Simulation summary

Within r²SCAN+rVV10, one calcium atom on an unsupported 1H-phase WS₂ monolayer with one sulfur vacancy on the upper side (adsorption geometry, approach from the underside) (remark: this method missed its lab check) is found to have a z coordinate relative to the sheet's mid-plane of -3.37 Å.
A neutral B atom on Ge's site in Cl-covered Ge(001)-2×1 (1.28 nm² cell) was studied in r²SCAN+rVV10 (remark: this method missed its lab check), where its E_seg(9→1), top layer, negative = favourable equals -0.04 eV, its E_seg, 9th → 2nd layer (negative if favorable) equals -0.01 eV, its third-layer segregation energy between the dimer rows, referenced to the ninth layer, negative if favourable equals 0.25 eV, its energy change on moving the atom from the ninth to the third layer, beneath a dimer row equals -0.02 eV, its E_seg(9→4), inter-row site, negative = favourable equals 0.18 eV and its layer-9-to-layer-4 segregation energy, beneath-dimer-row position, negative values favour segregation equals -0.12 eV.
the gas-phase dissociative ionization e⁻ + MoMe(CO) → Mo(CO)⁺ + CH3 + 2 e⁻ was studied in B2GP-PLYP-D3(BJ)//ωB97X-D3(BJ) (remark: not checked against measurements), where its 0 K thermochemical threshold energy equals 8.87 eV.
The (Ge(Si)–F(O)) defect complex in alpha-quartz SiO₂ (P3₂21) (charge 0, spin 1/2, about C1 symmetry, nucleus: Si with 4 O at 1.61 to 1.62 Å, 2.98 Å from the atom with the most spin) was studied in PBEsol on HSE06 geometries (remark: the isotropic part lacks core polarization), where its isotropic hyperfine constant a(²⁹Si) equals 3.57 MHz and its ²⁹Si anisotropic HFCC A_aniso (A∥ = A_iso + 2A_aniso) equals 0.50 MHz.
Within DFT-r2SCAN, monoclinic (P21/c) HfO2 (clamped to the polar phase's (001) plane at 0% biaxial strain, in its own lowest orientation) (remark: not checked against measurements) is found to have an energy above the polar Pca2_1 film of -53.4 meV per formula unit.
hexagonal ZnO (P63mc) with Si substituting for 6.25% of the Zn atoms (2.6×10²¹ cm⁻³) (periodic dopants in charge state q = 0, undoped lattice parameters from r2SCAN, w/o SOC) was studied in HSE06 on r²SCAN geometries (remark: this method missed its lab check), where its band-filling shift of the absorption edge for as many electrons in the rigid bands of the dopant-free host equals 2.791 eV, its optical effective mass of the undoped host in the rigid-band approximation at the same electron concentration equals 0.668 m0 and its unscreened Drude plasma frequency of the pure host with equivalent rigid-band electron doping equals 3.31 eV.
Within r²SCAN+rVV10, W_3 adsorbed on pristine CoSi₂(111) with an outermost Si-Co-Si trilayer (lowest in energy among the heaped or upright isomers) is found to have a minimum W–W distance within the cluster of 2.35 Å, a nearest-neighbour distance to surface Co of 2.44 Å, a total Bader charge of the cluster of 0.68 e, a total Hirshfeld spin moment of the cluster of 0.7 Bohr magnetons and an adhesion energy of the cluster to the support, without cluster relaxation energy (positive = attractive) of 8.01 eV.
a Ga dangling bond with two As and one O back-bond near the Al₂O₃/cation-terminated In₀.₅Ga₀.₅As(001) interface (0.4 Å below interface 1 on the In₀.₅Ga₀.₅As side, top Al₂O₃/cation-terminated In₀.₅Ga₀.₅As(001) interface) was studied in HISS (remark: one site in one model; the same calculation in HSE06 failed its lab check on Si and SiC), where its effective correlation energy U_eff at charge state 0 equals 0.17 eV.
Coᵢ in GaN was studied in DD-RSH-CAM (remark: a lower state may be missing; this method missed its lab check on levels), where its ZPL position for hole capture by a center of charge +1 equals 2.27 eV, its relaxation energy for hole capture in charge state +1 equals 0.66 eV, its avg. phonon energy (h⁺ capture at q = +1) equals 74 meV, its lower limit of the Huang-Rhys parameter for hole capture at q = +1 equals 8.9, its classical barrier height Eb for nonradiative h⁺ capture at q = +1 equals 0.99 eV and its luminescence band maximum for radiative capture of a hole by the defect with charge +1 equals 1.61 eV.
the first intermediate species in the mechanism by which HF₂⁻ splits the Si–O linkage of SiF₃–OSi(OH)₂F (a molecular cluster model of SiO₂) in water (3 further explicit waters, etchant at 1 mol/L, associative path; at this point: adduct) was studied in ωB97M-V/SMD//B3LYP-D4, where its Si-O Wiberg bond order (bond to the leaving group) equals 0.67, its IAO charge on the central Si atom equals 2.06 e and its IAO atomic charge on the departing O atom equals -1.03 e.
GaAs (F-43m) with Si replacing 1.56% of the As atoms (3.4×10²⁰ cm⁻³) (periodic dopants in charge state q = 0, undoped lattice parameters from r2SCAN, w/o SOC) was studied in LAK on r²SCAN geometries (remark: not checked against measurements), where its dopant scattering strength for holes 0.20 eV from the band edge at scattering vector 0.48 Å⁻¹, as rms matrix element times cell volume equals 55 eV Å³.
Within DFT-r2SCAN, an unsupported 0.8-nm-thick nanosheet with (0001) faces, made of hexagonal MoP (P6̄m2) (5 atomic planes, top and bottom surfaces terminated by phosphorus) is found to have an electronic density of states at the Fermi energy, N(EF) of 1.06 states/(eV atom).
Within r²SCAN-D4//PBE0-D3(BJ), the gas-phase reaction Ti(NMe2)3(O2CH) → TiH(NMe2)3 + CO2 (remark: not checked against measurements) is found to have a ΔH‡_298K for a single step of 167.3 kJ/mol.
Within r²SCAN on HSE06 geometries, As(O) in ZnO (charge +1, spin 1, about C1 symmetry, nucleus: O with 4 Zn at 1.92 to 1.99 Å, 3.31 Å from the atom with the most spin) (remark: in a test radical the isotropic part was over 25% off the all-electron value) is found to have a ¹⁷O isotropic hyperfine coupling constant of -8.59 MHz and an anisotropic part b of the ¹⁷O hyperfine interaction (A∥ = a_iso + 2b) of -4.51 MHz.
gaseous Ir(PF3)4⁺ (cation of: tetrakis(trifluorophosphine)iridium) was studied in ωB97M-V//ωB97X-D3(BJ), where its ground-state spin multiplicity (2S + 1) equals 1.
Within r²SCAN-D4//ωB97X-D3(BJ), the gas-phase abstraction Cu(iPr-amd) + H → Cu(CH3CH(CH3)NC(CH2)NCH(CH3)CH3) + H2 (iPr-amd: N,N'-diisopropylacetamidinate) (remark: the same calculation in ωB97M-V missed its lab check on activation energies) is found to have a ΔH‡(298 K) relative to separated reactants on the doublet surface of -1.6 kJ/mol.